First-principles data

Crystal, Symmetry, System, Theory, Result
HfIrCoAl intermetallic, "F-43m, #216", "neutral cobalt antisite on the hafnium site (Co_Hf), 32-atom supercell", DFT-r2SCAN, average outward displacement of the defect's nearest neighbors -0.120 Å; maximum displacement of a host atom from its unrelaxed position 0.166 Å
Cs3Ag2Cl3Br2, I4/mmm, "(100) surface, 10.2 Å film", DFT-HSE06, mean NN distance 2.956 Å; slab thickness between the outermost nuclei 8.539 Å; min. internuclear distance 2.535 Å